Calculated properties

formula	system	method	remark	result
CoSi thermal ALD recipe (first pulse: Co(TMEDA)Cl2, second pulse: SiH3Cl, substrate: Co/Si-terminated CoSi(100))	doses: 10 Pa for 2 s then 100 Pa for 10 s, with 5 s purges, tmeda: tetramethylethylenediamine	a mean-field microkinetic model on r2SCAN+rVV10//rev-vdW-DF2 (worse than guessing on published processes)	this model missed its lab check; growth from the precursor alone may be false; the precursor already loosens a ligand as it lands; the model has no sink for the precursor's carbon, so any that stays limits growth; some by-products' volatility is assumed; the slab's lower magnetic state isn't used; self-limited growth, off the film's composition, with solid C favoured; the amount may depend on the film's assumed reach	net Co loading per cycle at T = 400 °C 15 atoms/nm²; net Si loading per cycle at T = 400 °C 30 atoms/nm²
CoSi2 deposition by thermal ALD with successive exposures of silicon-terminated CoSi2(111) to Co(C5H7O2)3, SiHCl3 and H2	doses: 10 Pa for 2 s then 100 Pa for 10 s then 100 Pa for 10 s, with 5 s purges, acac: acetylacetonate	a mean-field microkinetic model on optB88-vdW//rev-vdW-DF2 (worse than guessing on published processes)	this model missed its lab check; growth from the precursor alone may be false; the model has no sink for the precursor's carbon, so any that stays limits growth; no growth of CoSi2, with solid SiO2 favoured; that may be false, as this functional puts deposition too far uphill; not yet steady	net Co loading per cycle at T = 200 °C 0.00 atoms/nm²; net Si loading per cycle at T = 200 °C 0.010 atoms/nm²; net Co loading per cycle at T = 300 °C 0.010 atoms/nm²; net Si loading per cycle at T = 300 °C 0.020 atoms/nm²